First-principles data

[r2SCAN meta-GGA] Sc₃PdGa₃Si₂ [No. 189]: average Bader charge of Sc = 1.50 e, average Bader charge of Pd = -1.26 e, average Bader charge of Ga = -0.13 e, average Bader charge of Si = -1.42 e
[r2SCAN meta-GGA] Mg₅Pd₂Ga₅ [No. 12]: average Bader charge of Mg = 1.54 e, average Bader charge of Pd = -1.64 e, average Bader charge of Ga = -0.89 e
[r²SCAN+rVV10] NaCdInBr₄ [No. 11]: average Bader charge of Na = 0.89 e, average Bader charge of Cd = 0.98 e, average Bader charge of In = 0.77 e, average Bader charge of Br = -0.66 e
[r2SCAN meta-GGA] Ta₃O₇F [No. 65]: average Bader charge of Ta = 3.11 e, average Bader charge of O = -1.22 e, average Bader charge of F = -0.76 e
[r2SCAN meta-GGA] Ti₂Pt₉Sb [No. 123]: average Bader charge of Ti = 1.71 e, average Bader charge of Pt = -0.48 e, average Bader charge of Sb = 0.90 e
[r2SCAN meta-GGA] CaCuSeF [No. 129]: average Bader charge of Ca = 1.61 e, average Bader charge of Cu = 0.34 e, average Bader charge of Se = -1.09 e, average Bader charge of F = -0.86 e
[r2SCAN meta-GGA] Sr2Pt3AlSi4 [P-4m2]: average Bader charge of Sr = 1.38 e, average Bader charge of Pt = -1.73 e, average Bader charge of Al = 1.72 e, average Bader charge of Si = 0.18 e
[r2SCAN meta-GGA] YSc₂Zn [No. 71]: average Bader charge of Zn = -2.10 e
[r2SCAN meta-GGA] silver metaborate [No. 9]: average Bader charge of Ag = 0.62 e, average Bader charge of B = 2.43 e, average Bader charge of O = -1.53 e
[r²SCAN+rVV10] HgPuH₂Cl₈ [No. 2]: average Bader charge of Hg = 0.96 e, average Bader charge of Pu = 2.26 e, average Bader charge of H = 0.38 e, average Bader charge of Cl = -0.50 e
[r2SCAN meta-GGA] Ru₂MoAl [No. 123]: average Bader charge of Ru = -1.38 e, average Bader charge of Mo = 0.72 e, average Bader charge of Al = 2.04 e
[r2SCAN meta-GGA] Hf₂FeSb [No. 11]: average Bader charge of Hf = 1.37 e, average Bader charge of Fe = -1.40 e, average Bader charge of Sb = -1.33 e
[r2SCAN meta-GGA] Fe3Pt5 [Cmmm]: average Bader charge of Fe = 0.88 e, average Bader charge of Pt = -0.53 e
[r2SCAN meta-GGA] BaNiAl₄ [No. 51]: average Bader charge of Ba = 1.12 e, average Bader charge of Ni = -3.92 e, average Bader charge of Al = 0.70 e
[r2SCAN meta-GGA] Ti5RuRh4 [P4/mmm]: average Bader charge of Ti = 1.45 e, average Bader charge of Ru = -1.45 e, average Bader charge of Rh = -1.45 e
[r2SCAN meta-GGA] BiOF [P21/c]: average Bader charge of Bi = 2.07 e, average Bader charge of O = -1.25 e, average Bader charge of F = -0.81 e
[r2SCAN meta-GGA] CaPt₂InSn [No. 11]: average Bader charge of Ca = 1.48 e, average Bader charge of Pt = -1.30 e, average Bader charge of In = 0.47 e, average Bader charge of Sn = 0.66 e
[r2SCAN meta-GGA] Mg₆InSn₁₂ [No. 148]: average Bader charge of Mg = 1.46 e, average Bader charge of In = -0.73 e, average Bader charge of Sn = -0.67 e
[r2SCAN meta-GGA] Ca3Ni2Zn2As4 [P-3m1]: average Bader charge of Ca = 1.43 e, average Bader charge of Ni = -0.30 e, average Bader charge of Zn = 0.56 e, average Bader charge of As = -1.20 e
[r2SCAN meta-GGA] HfTi₆Bi [No. 38]: average Bader charge of Hf = -0.22 e, average Bader charge of Ti = 0.28 e, average Bader charge of Bi = -1.49 e
[r2SCAN meta-GGA] Zr5N6 [C2/m]: average Bader charge of Zr = 2.19 e, average Bader charge of N = -1.83 e
[r²SCAN+rVV10] BSeCl [No. 12]: average Bader charge of B = 1.32 e, average Bader charge of Se = -0.60 e, average Bader charge of Cl = -0.73 e
[r2SCAN meta-GGA] SrCu2Zn9 [I41/amd]: average Bader charge of Sr = 1.35 e, average Bader charge of Cu = -0.37 e, average Bader charge of Zn = -0.07 e
[r²SCAN+rVV10] BaSrPdCu [No. 160]: average Bader charge of Ba = 0.94 e, average Bader charge of Sr = 0.83 e, average Bader charge of Pd = -1.22 e, average Bader charge of Cu = -0.55 e
[r2SCAN meta-GGA] K₂Pd₃PaS₆ [No. 69]: average Bader charge of K = 0.86 e, average Bader charge of Pd = 0.26 e, average Bader charge of Pa = 2.26 e, average Bader charge of S = -0.79 e
[r2SCAN meta-GGA] LaCo2Sb2 [P4/nmm]: average Bader charge of La = 1.52 e, average Bader charge of Co = -0.36 e, average Bader charge of Sb = -0.40 e
[r²SCAN+rVV10] BaY₂Se₃ [No. 164]: average Bader charge of Ba = 1.23 e, average Bader charge of Y = 1.75 e, average Bader charge of Se = -1.58 e
[r²SCAN+rVV10] C13H16N2O4 [P-1]: average Bader charge of C = 0.33 e, average Bader charge of H = 0.21 e, average Bader charge of O = -1.25 e, average Bader charge of N = -1.31 e
[r2SCAN meta-GGA] YFeGa₅ [No. 123]: average Bader charge of Y = 1.50 e, average Bader charge of Fe = -0.22 e, average Bader charge of Ga = -0.26 e
[r2SCAN meta-GGA] Rh₃IrZn₂ [No. 123]: average Bader charge of Rh = -0.26 e, average Bader charge of Ir = -0.05 e, average Bader charge of Zn = 0.42 e
[r2SCAN meta-GGA] TmRh₂Si₂ [No. 139]: average Bader charge of Tm = 1.72 e, average Bader charge of Rh = -1.11 e, average Bader charge of Si = 0.25 e
[r2SCAN meta-GGA] CsCl-type LaHg: average Bader charge of La = 1.30 e, average Bader charge of Hg = -1.30 e